First-principles data

* Zn₄S₃Se (P4̄m2): DFT-HSE06 atomic volume 20.7 A^3/atom
* MgInGa4S8 (F-43m): DFT-PBEsol DOS within ~0.4 eV of EF 0.182 states/eV per atom, G_VRH 16.27 GPa, Hill Young's modulus EH 45.54 GPa, elastic stiffness coefficient c11 81.37 GPa, elastic stiffness coefficient c12 72.24 GPa, elastic stiffness coefficient c44 35.28 GPa
* Li₄Sn₂Se₃STe₂ (P1): DFT-r2SCAN atomic volume 27.3 A^3/atom
* KAgO2 (C2/c): DFT-r2SCAN formation enthalpy -0.76 eV/atom
* YHfNi4Ga2 (P-6m2): HISS+SOC calculated band-gap energy 0.00 eV
* HfZr3CN3 (Pm-3m): HSE03 calculated band-gap energy 0.00 eV
* Mg₂PdIn (P4/mmm): DFT-PBEsol atomic volume 18.3 A^3/atom
* Co₃NiSi₈ (Pm3̄m): DFT-PBEsol atomic volume 12.6 A^3/atom
* Sr2Fe2OSe2F2 (I4/mmm), at 12 GPa: DFT-r2SCAN lattice constant a 3.989 Å, unit-cell parameter c 17.14 Å, crystal density 6.076 g cm⁻³, ⟨dNN⟩ 2.316 Å
* ZrSn₃O₈ (Immm): DFT-r2SCAN crystal density 6.438 g cm⁻³, ⟨dNN⟩ 2.069 Å, lattice constant a 6.448 Å, unit cell dimension b 6.766 Å, unit-cell parameter c 6.802 Å, mean bond length at the Sn site for 6-fold coordination 2.074 Å
* SnHg3S4 (P-43m): DFT-r2SCAN reciprocal of the direction-averaged inverse hole effective mass 0.917 m0
* FrOsF₆ (R3̄m), biaxial ε∥ = +1%, (101̄0) plane: DFT-PBEsol atomic volume 20.0 A^3/atom
* titanium monosilicide (P6₃/mmc): vdW-DF-C09 lowest Γ-point phonon frequency excluding acoustic modes (imaginary reported as negative) 175.5 1/cm
* Hf6VMoSi4 (C2/m): DFT-PBEsol (remark: doubtful: the average over energy may be far from the value at the Fermi level itself, and can even change the other way) DOS within ~0.4 eV of EF 0.635 states/eV per atom
* WTiC₂ (P6̄): HSE03 calculated band-gap energy 0.00 eV
* copper germanium sulfide (Cmc2₁): DFT-PBEsol (remark: doubtful) reciprocal of the direction-averaged inverse hole effective mass 0.464 m0